DFT results

## 4H-SiC, complex formed by vanadium incorporated on the silicon sublattice and a carbon vacancy, 4H polytype, charge +2, spin 1/2, on the hexagonal site of C and the quasi-cubic site of Si, about Cs symmetry, nucleus: C with 3 Si at 1.88 to 1.90 Å and 1 V at 1.93 Å, 1.93 Å from the atom with the most spin, mean of 2 alike
r2SCAN on HSE06 geometries results
remark: in a test radical the isotropic part was over 25% off the all-electron value
¹³C isotropic hyperfine parameter a<sub>iso</sub>: -17.5 MHz
¹³C anisotropic hyperfine parameter b (A∥ = a + 2b): -2.20 MHz